CaGe₃Li [P-3m1]
functional: r2SCAN meta-GGA
computed E_g: 0.0 eV

MnCo3Al4 [P4/mmm]
functional: r2SCAN meta-GGA
net magnetic moment μ: 0.2 Bohr magnetons per atom

YRuVO6 [P-1]
functional: r2SCAN meta-GGA
density of states at the Fermi level: 0.162 per eV per atom

GaTiO3 [Cmcm]
functional: r2SCAN+U
density: 5.15 g/cc
signed distance to the hull of all other phases (positive above): 79 meV per atom

CuGaAl4O8 [F-43m]
functional: r2SCAN meta-GGA
density: 4.67 g/cc
cohesive energy per atom: 5.85 eV per atom

F₆NaSb [P2₁/c]
functional: r2SCAN meta-GGA
E_form: -2.7 eV per atom
measured: F6NaSb (Fm-3m): formation enthalpy = -2060 kJ/mol (298 K)

Ga₄MnPd [I4/mmm]
functional: r2SCAN meta-GGA
bulk modulus K: 91 GPa

LiRhS₂ [P3m1]
functional: r2SCANh
remark: the crystal is unstable
hydrolysis energy (forming H₂S): -0.18 eV per H₂O